Simulation summary

formula; system; functional; remark; oxygen-17 quadrupole coupling constant (QCC) [MHz]; atomic spin population (Voronoi partitioning) [electrons]
sapphire (Al2O3); defect pair of Hf substituting for Al and C substituting for O, charge 0, spin 1/2, about C1 symmetry, nucleus: O with 4 Al at 1.85 to 2.01 Å, 2.67 Å from the atom with the most spin; r2SCAN on HSE06 geometries; -; 2.70; 0.033
monoclinic ZrO2; defect pair of N substituting for O and Hf substituting for Zr, charge 0, spin 1/2, on the O site with 3 Zr at a mean 2.09 Å, about C1 symmetry, nucleus: O with 1 Hf at 2.04 Å and 2 Zr at 2.08 to 2.16 Å, 2.82 Å from the atom with the most spin; r2SCAN on HSE06 geometries; this charge is never the stable one; -0.73; 0.034